First-principles data

At the r²SCAN level, Y2InGe2 in P4/mbm shows a Ge 4s orbital occupancy per atom of 1.3, a centre of gravity of the occupied Ge 4s states with respect to the Fermi energy of -8.99 eV, a Ge 4p orbital occupancy per atom of 2.9 and a centre of gravity of the occupied Ge 4p states with respect to the Fermi energy of -3.12 eV.